Computed values

At the MACE-MPA-0 (machine-learned potential) level, EuMg₂Au₂ (space group I4/mmm) shows a frequency of the lowest Γ-point optical mode (negative values denote imaginary frequencies) of 56.50 cm-1.
According to rev-vdW-DF2, SiH8 (space group I-4m2) (at 1 GPa) has a frequency of the lowest Γ-point optical mode (negative values denote imaginary frequencies) of 94.34 cm-1.
At the rVV10 level, VSnSe₂Te₂ (space group P2/m) (remark: not the ground state) shows a frequency of the lowest Γ-point optical mode (negative values denote imaginary frequencies) of 39.54 cm-1.
According to PET-OMat-S (machine-learned potential), Zr₂CrMnFe₂ (space group Cmcm) has a frequency of the lowest Γ-point optical mode (negative values denote imaginary frequencies) of 81.03 cm-1.
According to MACE-MPA-0 (machine-learned potential), LaY₂Sc₃O₉ (space group Cm) has a frequency of the lowest Γ-point optical mode (negative values denote imaginary frequencies) of 35.61 cm-1.
According to PET-OMat-S (machine-learned potential), TaMoAsP (space group Imm2) has a frequency of the lowest Γ-point optical mode (negative values denote imaginary frequencies) of 124.6 cm-1.
At the SevenNet-0 (machine-learned potential) level, CeCo₂Al₃ (space group P6/mmm) shows a frequency of the lowest Γ-point optical mode (negative values denote imaginary frequencies) of 76.33 cm-1.
According to MEAM (force field), Mn₂Fe₃Ni₃ (space group R3̄m) has a frequency of the lowest Γ-point optical mode (negative values denote imaginary frequencies) of 42.54 cm-1.
At the PET-OMat-S (machine-learned potential) level, Na2AlGaTe4 (space group Pc) shows a frequency of the lowest Γ-point optical mode (negative values denote imaginary frequencies) of 25.56 cm-1.
According to PET-OMat-S (machine-learned potential), Cr₄AgZnS₈ (space group F4̄3m) has a frequency of the lowest Γ-point optical mode (negative values denote imaginary frequencies) of 91.18 cm-1.
At the HSE03 level, Sc₂GaAl₃ (space group R3̄m) shows a frequency of the lowest Γ-point optical mode (negative values denote imaginary frequencies) of 116.3 cm-1.
At the hybrid DFT (HSE06) level, MoIr3Si5 (space group P3m1) shows a frequency of the lowest Γ-point optical mode (negative values denote imaginary frequencies) of 55.60 cm-1.